Simulation summary

Task: estimate the Boltzmann equation in r2SCAN+rVV10 result for HgZnGeTe4 (I-4) (temperature: 300).
Answer: average lattice thermal conductivity at room temperature from the Boltzmann transport equation with r2SCAN 1.98 W/mK, lowest directional κ_L at room temperature (r2SCAN, phonon BTE) 0.96 W/mK, κ_L,max/κ_L,min at room temperature (r2SCAN, BTE) 2.59, mean relative phonon linewidth at room temperature (BTE, r2SCAN) 1.69 % and relative coherence contribution to the lattice thermal conductivity at room temperature (BTE, r2SCAN) 2.99 %